{"formula": "orthorhombic SnAg2Te3", "sg": "Cmc21, #36", "case": "(1 0 0) slab, outermost layer AgTe, subsurface SnTe, from the bulk band edges", "xc": "r²SCAN+rVV10", "IP [eV]": 4.91}
{"formula": "verbeekite (PdSe2)", "case": "(1 0 0) slab, outermost layer Se, subsurface Pd, from the bulk band edges", "xc": "r²SCAN", "IP [eV]": 5.74}
{"formula": "monoclinic Sn2Be2As3P", "sg": "C2, #5", "case": "(1 1 -1) slab, outermost layer As, subsurface BeSn, from the bulk band edges", "xc": "HSE06", "IP [eV]": 5.22}
{"formula": "orthorhombic InYO3", "sg": "Pnma, #62", "case": "(1 2 1) slab, outermost layer O, subsurface 2 O, from the bulk band edges", "xc": "r²SCAN", "IP [eV]": 6.77}
{"formula": "orthorhombic Mn2CaSrO6", "sg": "Pmc21, #26", "case": "(0 1 0) slab, outermost layer 2 O, subsurface O, from the bulk band edges", "xc": "HSE06", "IP [eV]": 7.33}
{"formula": "monoclinic Bi2Ge2O7", "sg": "C2/m, #12", "case": "(0 0 1) slab, outermost layer half a layer of Bi, subsurface 3 O, from the bulk band edges", "xc": "HSE06", "IP [eV]": 4.55}
{"formula": "orthorhombic ZnCd2Te2Se", "sg": "Cmc21, #36", "case": "(1 0 0) slab, outermost layer CdTe, subsurface ZnSe, from the bulk band edges", "xc": "HSE06", "IP [eV]": 5.79}
{"formula": "SrMgCoF6", "sg": "P-31c", "case": "(10-10) surface, ending in half a plane of Sr2F4 over MgCo, from the bulk band edges", "xc": "r²SCAN+U", "IP [eV]": 6.23}
{"formula": "SrCuSbOSe2", "sg": "P21/m", "case": "(001) surface, ending in Cu over Se, from the bulk band edges", "xc": "HSE06", "IP [eV]": 5.46}
{"formula": "rhombohedral GeAs2Se4", "sg": "R-3m, #166", "case": "(10-14) slab, outermost layer Se, subsurface As, from the bulk band edges", "xc": "HSE06", "IP [eV]": 5.09}
{"formula": "rhombohedral CdNa4P2", "sg": "R-3m, #166", "case": "(10-11) slab, outermost layer Na, subsurface Na and P, from the bulk band edges", "xc": "r²SCAN+rVV10", "IP [eV]": 2.93}
{"formula": "rhombohedral NiZnO2", "sg": "R-3m, #166", "case": "(10-11) slab, outermost layer half a layer of Zn, subsurface O, from the bulk band edges", "xc": "r²SCAN+U", "IP [eV]": 4.81}
{"formula": "SnS", "sg": "Cmcm", "case": "(001) surface, ending in half a plane of SnS over SnS, from the bulk band edges", "xc": "r²SCAN+rVV10", "IP [eV]": 5.23, "expt.": "SnS (Pnma): ionisation energy = 4.71 eV (single crystal, 300 K, XPS)"}
{"formula": "Ruddlesden-Popper Al2La2SrO7", "sg": "I4/mmm, #139", "case": "(1 0 3) slab, outermost layer half a layer of Sr, subsurface O, from the bulk band edges", "xc": "r²SCAN", "IP [eV]": 4.76}
{"formula": "tetragonal ZnHgTe2", "sg": "P-4m2, #115", "case": "(0 0 1) slab, outermost layer half a layer of Hg, subsurface Te, from the bulk band edges", "xc": "r²SCAN+rVV10", "IP [eV]": 4.90}
{"formula": "monoclinic PbCs4O4", "sg": "P21/c, #14", "case": "(0 0 1) slab, outermost layer 2 Cs, subsurface O, from the bulk band edges", "xc": "HSE06", "IP [eV]": 3.76}